{"compound": "the reaction SiCl4* → SiCl3* + Cl* on Si-terminated tetragonal WSi2(112) precovered with 2.4 O per nm²", "system": "1.24 nm² cell", "method": "RPBE//rev-vdW-DF2", "remark": "the surface itself rearranges; the layer has a lower arrangement that the search missed; counts from the reactant's rearranged layer; the top may be too high, as its layer is in a higher form than the reactant's", "reverse reaction barrier with respect to separately adsorbed products [eV]": 2.59}
{"compound": "H2* dissociation to 2 H* on acac/Mo(321) at 2.4 acac/nm²", "system": "1.67 nm² cell, acac: acetylacetonate", "method": "optB88-vdW//rev-vdW-DF2", "remark": "the same calculation in rev-vdW-DF2 missed its lab check on clean surfaces' barriers", "reverse reaction barrier with respect to separately adsorbed products [eV]": 1.21, "transition-state energy relative to the gas-phase reactant [eV]": -0.26}
{"compound": "Si3H8* → SiH3SiHSiH3* + H* step on Co/Si-terminated CoSi(100) carrying 0.6 preadsorbed 1,4-diisopropyl-1,4-diazabutadiene (iPr-dad) ligands per nm²", "system": "1.56 nm² cell, iPr-dad: 1,4-diisopropyl-1,4-diazabutadiene", "method": "RPBE//rev-vdW-DF2", "reverse reaction barrier with respect to separately adsorbed products [eV]": 0.78, "transition-state energy relative to the gas-phase reactant [eV]": -1.53}
{"compound": "reaction Ru(PhEt)* → Ru(cyclo[C(CH2CH2)CHCHCHCHCH])* + H* on Ru(10-15) precovered with 13.3 O per nm²", "system": "1.35 nm² cell, PhEt: ethylbenzene", "method": "rev-vdW-DF2", "remark": "this method missed its lab check on clean surfaces' barriers; the layer rearranges into a higher form than its reference, and a lower one may exist; the surface itself rearranges; the search may have missed a lower arrangement of the layer", "reverse reaction barrier with respect to separately adsorbed products [eV]": 0.89}
{"compound": "*CH3CH2I → *CH2CH2I + *H on Rh(111) predosed with iodine to 5.0 atoms nm⁻²", "system": "simulation cell of 1.01 nm² in the surface plane", "method": "optB88-vdW//rev-vdW-DF2", "remark": "the same calculation in rev-vdW-DF2 missed its lab check on clean surfaces' barriers; an adsorbed state may be short-lived", "reverse reaction barrier with respect to separately adsorbed products [eV]": 0.51}
{"compound": "N2O* → NO* + N* on Ir(111) already carrying 7.8 × 10¹⁴ CO/cm²", "system": "simulation cell of 1.03 nm² in the surface plane", "method": "r²SCAN+rVV10//rev-vdW-DF2", "remark": "the same calculation in rev-vdW-DF2 missed its lab check on clean surfaces' barriers; the barrier may be too high, as the path starts above the reactants' lowest state; the layer rearranges into a higher form than its reference, and a lower one may exist", "reverse reaction barrier with respect to separately adsorbed products [eV]": 1.63, "transition-state energy relative to the gas-phase reactant [eV]": 0.26, "transition-state energy relative to that on the clean surface, both referenced to the gas phase [eV]": 0.62}